[MACE-MPA-0 (machine-learned potential)] GaAl7Ir2Ba2 (space group P2/m): B0 = 67 GPa
[r2SCAN meta-GGA] InYS2 (space group R-3m): B0 = 47 GPa
[WC] BaLuTe2Br (space group P4/mmm): B0 = 42 GPa
[r2SCAN meta-GGA] La6O6SeS2 (space group P-31m), on the lattice of Yb6O6SeS2: B0 = 275 GPa
[PET-OMat-S (machine-learned potential)] ScAuPd4 (space group F-43m), on the lattice of ErAuPd4: B0 = 118 GPa
[MACE-MPA-0 (machine-learned potential)] L10 RhV: B0 = 216 GPa
[SevenNet-l3i5 (machine-learned potential)] LiSbF6 (space group Fm-3m): B0 = 30 GPa
[PET-OMat-S (machine-learned potential)] Mn2Mg2S3Se (space group R3m) (remark: not the ground state): B0 = 55 GPa